Simulation summary

## La-Pb-Bi compound La4PbBi [No. 107]
DFT-r2SCAN results
largest atomic moment: 0.42 μB
magnetisation: 0.15 T
size of the spin polarisation at Fermi level: 25 %
lead of parallel spins over the best other order: 7 meV per magnetic atom